Relaxed structures from a DFT study of S on As's site at the Al core of the 30° Shockley partial in AlAs (F-43m)

They can include metastable forms and reference structures, such as a clean host or a free molecule. Learned potentials proposed many of the starting structures, and made any amorphous part.

The defect in the dipole's cell (Al288As287S, charge +1), relaxed in r2SCAN:
576
Lattice="21.4726 -19.6914 0.9582 20.3661 19.6914 -0.876 0 0 16.0645" pbc="T T T"
As 12.513 9.421 -0.379
Al 14.85 10.231 -0.256
Al 28.767 10.235 -0.313
As 17.217 6.143 -0.207
As 24.185 6.131 -0.176
Al 19.542 6.952 -0.174
Al 26.492 6.95 -0.232
As 19.514 9.41 -0.188
As 26.464 9.404 -0.234
Al 21.834 10.224 -0.182
As 14.877 12.696 -0.231
Al 17.211 13.509 -0.155
Al 24.148 13.498 -0.176
Al 24.258 3.676 -0.12
As 21.835 12.682 -0.146
As 17.276 15.97 -0.066
As 24.171 15.957 -0.099
Al 15.239 0.418 0.037
Al 22.068 0.399 0.026
Al 19.61 16.804 -0.042
As 12.994 -0.459 0.126
Al 26.91 -2.866 0.22
Al 13.016 -2.922 0.281
As 29.341 -6.951 0.38
As 31.686 -3.597 0.362
Al 10.744 -6.307 0.466
Al 31.67 -6.087 0.47
As 10.779 -3.896 0.471
As 8.403 -7.016 0.594
Al 6.103 -2.901 0.712
Al 34.028 -2.811 0.82
As 6.149 -0.428 0.851
Al 3.91 0.444 0.958
As 41.277 -0.423 1.065
Al 38.979 0.409 1.129
As 34.191 -0.338 1.219
As 4.233 2.887 1.207
Al 6.595 3.687 1.273
As 6.653 6.148 1.373
Al 34.544 3.754 1.471
As 34.561 6.189 1.513
Al 8.999 6.936 1.553
Al 11.347 10.266 1.606
As 11.44 2.821 1.664
S 32.241 3.055 1.654
As 13.706 6.141 1.707
Al 29.942 7.017 1.659
As 29.94 9.456 1.679
As 9.597 -0.614 1.757
Al 13.764 3.682 1.782
Al 27.713 3.693 1.828
As 20.707 6.133 1.842
As 27.658 6.148 1.771
Al 23.022 6.949 1.832
Al 16.039 6.956 1.788
As 16.022 9.417 1.764
As 22.992 9.405 1.822
Al 18.351 10.229 1.819
Al 25.305 10.22 1.783
As 25.299 12.675 1.815
As 30.102 -0.402 1.909
As 18.459 2.862 1.89
As 25.421 2.856 1.894
Al 20.778 3.677 1.902
As 18.365 12.69 1.855
Al 20.688 13.509 1.873
Al 23.06 16.803 1.936
As 23.255 -0.423 2.036
Al 25.559 0.399 2.001
As 20.74 15.969 1.959
As 16.305 -0.414 2.1
Al 11.787 0.406 2.054
Al 18.609 0.41 2.053
As 18.752 -16.818 2.21
Al 21.072 -15.985 2.171
As 21.141 -13.526 2.247
Al 21.138 -6.151 2.25
As 21.08 -3.694 2.179
Al 16.439 -2.87 2.209
Al 23.397 -2.878 2.182
Al 16.525 -12.7 2.308
Al 23.467 -12.705 2.255
As 16.523 -10.245 2.333
As 23.492 -10.244 2.282
Al 18.842 -9.426 2.286
Al 25.821 -9.428 2.325
As 18.82 -6.968 2.268
As 25.816 -6.965 2.295
As 14.14 -3.705 2.308
As 28.109 -3.676 2.27
Al 30.435 -2.826 2.304
Al 32.223 0.696 2.326
Al 14.182 -6.163 2.351
Al 28.146 -6.142 2.364
Al 9.565 -3.014 2.397
As 30.495 -10.276 2.466
Al 11.895 -9.446 2.466
As 11.881 -7.001 2.498
As 32.84 -6.944 2.509
Al 7.24 -6.207 2.614
Al 35.182 -6.153 2.721
As 7.255 -3.756 2.67
Al 7.5 0.416 2.737
As 35.235 -3.683 2.804
Al 37.595 -2.887 2.906
As 2.84 -0.423 2.975
Al 0.549 0.419 3.034
As 37.812 -0.429 3.112
Al 35.514 0.365 3.214
As 7.817 2.826 3.266
As 35.622 2.853 3.44
Al 10.187 3.593 3.605
As 10.181 6.077 3.59
As 31.114 6.238 3.642
Al 33.438 7.006 3.551
As 12.513 9.419 3.638
Al 31.13 3.818 3.706
Al 12.511 6.942 3.692
Al 28.777 10.246 3.703
As 14.944 2.858 3.83
As 28.895 2.85 3.807
As 17.212 6.135 3.811
As 24.19 6.136 3.839
Al 19.538 6.949 3.844
Al 26.496 6.962 3.785
As 19.515 9.409 3.828
As 26.471 9.416 3.781
Al 14.847 10.238 3.76
Al 21.836 10.226 3.835
As 14.866 12.706 3.784
Al 24.164 13.509 3.84
As 21.951 2.857 3.919
Al 17.277 3.677 3.881
Al 24.256 3.679 3.895
As 21.847 12.688 3.869
Al 17.202 13.51 3.864
As 24.218 15.973 3.915
As 26.686 -0.424 4.042
Al 22.094 0.403 4.034
Al 28.985 0.371 3.957
As 17.257 15.972 3.958
Al 19.589 16.803 3.978
As 19.796 -0.419 4.053
Al 15.084 0.411 4.076
As 22.216 -16.811 4.172
Al 17.583 -15.99 4.22
Al 24.55 -15.982 4.181
As 17.609 -3.696 4.213
As 24.577 -3.697 4.211
Al 19.915 -2.874 4.179
Al 26.898 -2.872 4.246
As 12.747 -0.427 4.19
As 17.661 -13.529 4.302
As 24.625 -13.522 4.266
Al 19.983 -12.705 4.262
Al 26.959 -12.707 4.329
As 19.999 -10.245 4.291
As 26.995 -10.241 4.345
Al 22.322 -9.427 4.286
As 15.355 -6.974 4.342
As 22.307 -6.968 4.266
Al 17.664 -6.151 4.278
Al 24.632 -6.155 4.289
Al 12.958 -2.881 4.301
As 13.07 -10.25 4.442
Al 15.378 -9.426 4.354
Al 29.331 -9.424 4.45
As 29.346 -6.945 4.396
As 31.709 -3.589 4.378
Al 10.689 -6.146 4.49
Al 31.676 -6.083 4.484
As 10.645 -3.657 4.502
As 8.396 -6.994 4.61
Al 6.175 -2.9 4.724
Al 34.083 -2.857 4.827
As 6.435 -0.434 4.817
Al 4.094 0.413 4.944
Al 32.286 0.7 4.915
As 41.207 -0.423 5.093
Al 38.913 0.411 5.165
As 4.263 2.87 5.214
As 34.408 -0.441 5.253
Al 6.612 3.677 5.271
As 6.662 6.141 5.377
Al 34.581 3.776 5.493
As 34.598 6.217 5.538
Al 9.003 6.936 5.562
Al 11.346 10.267 5.621
As 11.396 2.791 5.705
As 32.292 3.023 5.664
As 13.694 6.122 5.727
Al 29.952 7.003 5.687
As 29.942 9.446 5.69
Al 13.741 3.657 5.809
Al 27.723 3.691 5.82
As 27.661 6.146 5.781
Al 16.03 6.947 5.804
Al 23.025 6.947 5.848
As 16.018 9.41 5.777
As 22.992 9.403 5.839
Al 18.348 10.224 5.833
Al 25.305 10.214 5.802
As 25.295 12.668 5.837
As 30.281 -0.358 5.946
As 18.466 2.862 5.904
As 25.424 2.858 5.901
Al 20.782 3.677 5.918
As 20.71 6.133 5.857
As 18.366 12.686 5.866
Al 20.69 13.508 5.884
Al 23.064 16.808 5.937
Al 18.624 0.409 6.036
Al 25.53 0.401 6.035
As 20.745 15.969 5.964
As 16.326 -0.42 6.053
As 23.235 -0.424 6.064
As 18.723 -16.815 6.217
Al 21.051 -15.984 6.183
As 21.078 -3.692 6.202
Al 16.44 -2.875 6.208
Al 23.394 -2.878 6.201
As 21.134 -13.525 6.263
Al 16.54 -12.676 6.329
Al 23.46 -12.7 6.271
As 23.491 -10.239 6.297
Al 18.85 -9.416 6.306
Al 25.821 -9.424 6.342
As 18.823 -6.96 6.29
As 25.821 -6.96 6.311
Al 21.14 -6.148 6.269
As 14.142 -3.713 6.285
As 28.127 -3.665 6.282
Al 30.456 -2.797 6.315
Al 11.656 0.392 6.272
As 16.535 -10.225 6.356
As 11.884 -7.008 6.443
Al 14.187 -6.169 6.351
Al 28.152 -6.133 6.38
As 30.496 -10.277 6.48
Al 11.895 -9.452 6.451
As 32.837 -6.944 6.527
Al 7.236 -6.219 6.643
Al 9.536 -3.011 6.635
As 7.232 -3.773 6.724
Al 35.179 -6.158 6.751
As 35.226 -3.694 6.854
Al 37.579 -2.881 6.936
As 2.867 -0.416 6.919
Al 0.569 0.419 7.001
Al 7.366 0.44 6.961
As 37.759 -0.42 7.172
As 9.539 -0.605 7.257
Al 35.462 0.434 7.303
As 7.777 2.86 7.303
As 35.663 2.893 7.479
Al 10.164 3.611 7.636
As 10.172 6.089 7.608
Al 33.43 7.016 7.564
Al 31.114 3.777 7.69
As 31.116 6.22 7.674
Al 12.507 6.944 7.708
As 12.512 9.42 7.653
Al 28.773 10.226 7.718
As 14.968 2.861 7.844
As 28.858 2.884 7.833
As 17.218 6.144 7.826
Al 26.499 6.945 7.804
As 19.514 9.41 7.845
As 26.468 9.399 7.798
Al 14.849 10.23 7.776
As 14.876 12.694 7.8
Al 29.031 0.434 7.91
As 21.953 2.855 7.937
Al 17.289 3.689 7.894
Al 24.264 3.674 7.912
As 24.19 6.13 7.856
Al 19.543 6.952 7.86
Al 21.835 10.223 7.852
As 21.835 12.682 7.887
Al 17.21 13.508 7.877
Al 24.149 13.497 7.857
As 24.17 15.956 7.933
As 26.733 -0.413 8.029
As 17.275 15.969 7.966
Al 19.608 16.805 7.99
As 19.761 -0.415 8.077
Al 15.239 0.418 8.07
Al 22.069 0.4 8.058
As 22.218 -16.811 8.174
Al 24.553 -15.985 8.182
As 17.591 -3.687 8.231
As 24.586 -3.691 8.225
Al 19.902 -2.87 8.196
As 12.994 -0.459 8.158
Al 17.607 -15.984 8.257
As 17.672 -13.522 8.322
As 24.626 -13.525 8.272
Al 19.988 -12.701 8.282
Al 26.963 -12.719 8.338
As 20.006 -10.241 8.308
Al 22.327 -9.424 8.304
As 22.313 -6.965 8.282
Al 24.637 -6.15 8.304
Al 17.654 -6.145 8.296
Al 13.016 -2.922 8.313
Al 26.909 -2.864 8.254
As 26.995 -10.251 8.359
Al 15.368 -9.417 8.372
As 15.34 -6.962 8.363
As 29.341 -6.953 8.413
As 31.692 -3.598 8.398
As 13.052 -10.225 8.461
Al 29.329 -9.43 8.464
Al 10.745 -6.308 8.498
Al 31.67 -6.086 8.502
As 10.78 -3.897 8.503
As 8.405 -7.023 8.624
Al 6.103 -2.903 8.745
Al 34.046 -2.823 8.856
As 6.148 -0.429 8.884
Al 3.908 0.443 8.99
As 41.275 -0.423 9.096
Al 38.976 0.41 9.159
As 4.229 2.887 9.238
As 34.208 -0.375 9.257
Al 6.591 3.687 9.304
As 6.651 6.147 9.405
Al 34.546 3.756 9.514
As 34.589 6.203 9.548
Al 8.998 6.935 9.585
Al 11.345 10.264 9.639
As 11.44 2.82 9.696
As 32.24 3.025 9.684
As 13.706 6.141 9.739
Al 29.955 7.008 9.7
As 29.942 9.451 9.713
As 9.597 -0.614 9.789
Al 13.764 3.682 9.815
As 27.666 6.141 9.806
Al 16.039 6.956 9.821
As 16.021 9.417 9.797
Al 25.31 10.215 9.816
As 25.301 12.671 9.847
As 30.084 -0.431 9.946
As 18.464 2.863 9.923
As 25.426 2.856 9.927
Al 20.784 3.677 9.936
Al 27.725 3.683 9.866
As 20.711 6.133 9.875
Al 23.028 6.946 9.866
As 22.996 9.403 9.855
Al 18.35 10.229 9.851
As 18.364 12.69 9.887
Al 20.687 13.509 9.905
Al 25.562 0.399 10.032
As 20.739 15.969 9.991
Al 23.058 16.803 9.969
As 16.307 -0.412 10.133
As 23.258 -0.423 10.067
Al 11.786 0.406 10.086
Al 18.611 0.411 10.085
As 18.756 -16.818 10.241
Al 21.072 -15.986 10.202
As 21.081 -3.691 10.211
Al 16.44 -2.869 10.242
Al 23.398 -2.877 10.213
As 21.142 -13.526 10.279
Al 16.532 -12.683 10.342
Al 23.466 -12.707 10.287
As 23.491 -10.247 10.314
Al 18.848 -9.417 10.318
As 18.824 -6.961 10.3
As 25.812 -6.971 10.327
Al 21.141 -6.147 10.282
As 14.141 -3.704 10.341
As 28.098 -3.691 10.301
Al 30.42 -2.836 10.334
Al 32.212 0.669 10.335
As 16.534 -10.23 10.365
Al 25.819 -9.433 10.357
Al 14.183 -6.162 10.384
Al 28.14 -6.151 10.396
Al 9.565 -3.016 10.429
As 30.494 -10.278 10.498
Al 11.896 -9.446 10.5
As 11.882 -7 10.53
As 32.839 -6.946 10.542
Al 7.243 -6.213 10.646
As 7.256 -3.761 10.701
Al 35.183 -6.162 10.757
As 35.24 -3.699 10.843
Al 7.499 0.415 10.769
Al 37.594 -2.889 10.94
As 2.838 -0.423 11.007
As 37.817 -0.432 11.146
Al 0.547 0.419 11.065
Al 35.519 0.37 11.243
As 7.816 2.825 11.297
As 35.664 2.854 11.479
Al 10.187 3.593 11.637
As 10.18 6.077 11.622
Al 33.434 7.003 11.572
Al 31.142 3.817 11.734
As 31.109 6.249 11.704
Al 12.51 6.941 11.725
As 12.512 9.418 11.671
Al 28.782 10.239 11.738
As 17.212 6.135 11.843
Al 26.505 6.957 11.817
As 26.475 9.412 11.815
Al 14.846 10.236 11.794
As 14.867 12.703 11.822
As 14.945 2.859 11.863
As 28.893 2.852 11.863
Al 17.278 3.677 11.912
Al 24.269 3.676 11.933
As 24.197 6.133 11.873
Al 19.539 6.949 11.875
As 19.516 9.408 11.86
Al 21.837 10.226 11.866
As 21.847 12.687 11.901
Al 17.202 13.51 11.897
Al 24.164 13.508 11.871
As 24.218 15.973 11.946
Al 28.987 0.373 11.988
As 21.96 2.858 11.955
As 17.257 15.971 11.992
Al 19.588 16.802 12.011
As 19.799 -0.418 12.085
As 26.687 -0.427 12.074
Al 15.085 0.411 12.108
Al 22.098 0.403 12.065
As 22.214 -16.811 12.207
Al 24.548 -15.983 12.214
As 17.61 -3.694 12.246
As 24.574 -3.699 12.243
Al 19.916 -2.873 12.211
As 12.747 -0.427 12.223
Al 17.6 -15.992 12.264
As 17.67 -13.528 12.333
As 24.624 -13.524 12.299
Al 19.986 -12.704 12.295
As 20.002 -10.243 12.323
Al 22.323 -9.426 12.319
As 22.306 -6.968 12.298
Al 24.631 -6.156 12.321
Al 17.665 -6.149 12.31
Al 12.958 -2.881 12.334
Al 26.895 -2.875 12.275
Al 26.959 -12.709 12.362
As 26.994 -10.244 12.378
Al 15.378 -9.423 12.384
As 15.356 -6.972 12.375
As 29.344 -6.949 12.428
As 31.706 -3.592 12.408
As 13.072 -10.25 12.475
Al 29.33 -9.427 12.482
Al 10.69 -6.147 12.523
Al 31.674 -6.083 12.516
As 10.646 -3.657 12.535
As 8.398 -6.999 12.644
Al 6.175 -2.901 12.754
As 6.435 -0.434 12.849
Al 34.083 -2.86 12.856
Al 32.279 0.652 12.926
Al 4.093 0.412 12.976
As 41.21 -0.424 13.128
Al 38.915 0.412 13.196
As 4.263 2.87 13.247
As 34.42 -0.449 13.285
Al 6.612 3.677 13.304
As 6.662 6.141 13.409
Al 34.571 3.764 13.502
As 34.597 6.207 13.561
Al 9.003 6.936 13.594
As 11.395 2.791 13.737
As 32.294 2.979 13.727
Al 29.953 7.003 13.726
As 29.943 9.447 13.738
Al 11.346 10.267 13.654
Al 13.74 3.656 13.84
As 13.694 6.122 13.759
As 27.663 6.144 13.822
Al 16.03 6.946 13.836
As 16.018 9.409 13.81
Al 25.305 10.214 13.831
As 18.466 2.862 13.936
As 25.435 2.858 13.95
Al 20.783 3.677 13.949
Al 27.736 3.688 13.86
As 20.71 6.133 13.889
Al 23.025 6.947 13.878
As 22.992 9.403 13.87
Al 18.348 10.224 13.865
As 18.367 12.685 13.899
As 25.294 12.668 13.868
Al 20.69 13.508 13.916
As 30.272 -0.373 13.984
As 20.746 15.969 13.996
Al 23.065 16.808 13.969
As 16.327 -0.42 14.085
As 23.236 -0.424 14.098
Al 18.624 0.409 14.068
Al 25.532 0.399 14.064
Al 21.056 -15.985 14.224
As 21.078 -3.692 14.235
Al 16.44 -2.875 14.241
Al 23.394 -2.878 14.233
As 18.731 -16.816 14.265
As 21.135 -13.525 14.297
Al 23.46 -12.7 14.305
As 23.49 -10.24 14.331
Al 18.849 -9.417 14.337
As 18.823 -6.961 14.322
As 25.819 -6.962 14.343
Al 21.14 -6.149 14.302
As 14.142 -3.713 14.318
As 28.12 -3.672 14.312
Al 30.446 -2.805 14.341
Al 11.656 0.392 14.304
Al 16.539 -12.68 14.353
As 16.535 -10.228 14.386
Al 25.82 -9.425 14.375
Al 14.187 -6.169 14.383
Al 28.149 -6.138 14.411
As 30.496 -10.277 14.513
Al 11.895 -9.452 14.48
As 11.884 -7.008 14.477
As 32.836 -6.943 14.559
Al 7.236 -6.219 14.674
Al 9.536 -3.011 14.667
Al 35.178 -6.155 14.786
As 7.232 -3.773 14.756
As 35.222 -3.688 14.891
Al 37.578 -2.882 14.969
As 2.869 -0.416 14.952
Al 0.571 0.419 15.034
Al 7.366 0.44 14.992
As 37.765 -0.42 15.208
As 9.539 -0.605 15.289
Al 35.469 0.428 15.32
As 7.778 2.86 15.335
As 35.639 2.889 15.509
As 10.172 6.09 15.641
Al 33.434 7.017 15.577
Al 10.165 3.611 15.668
Al 31.136 3.765 15.716
As 31.127 6.201 15.725
Al 12.507 6.945 15.741
Al 29.027 0.422 15.933
As 14.967 2.86 15.875
As 28.889 2.878 15.893
Al 17.287 3.688 15.924
As 21.949 2.855 15.97
As 19.759 -0.416 16.11
As 26.73 -0.413 16.064
As 22.223 -16.812 16.212
Al 24.558 -15.985 16.217
Al 19.902 -2.871 16.228
Al 17.6 -15.982 16.297
As 24.628 -13.525 16.305
Al 19.986 -12.702 16.315
As 20.004 -10.243 16.34
Al 22.326 -9.425 16.337
As 22.312 -6.965 16.315
Al 24.637 -6.15 16.337
Al 17.653 -6.147 16.328
As 17.59 -3.689 16.264
As 24.586 -3.691 16.258
As 17.667 -13.524 16.352
Al 26.965 -12.718 16.371
As 26.996 -10.25 16.392
Al 15.367 -9.421 16.401
As 15.339 -6.966 16.395
As 13.05 -10.227 16.492
Al 29.33 -9.429 16.497
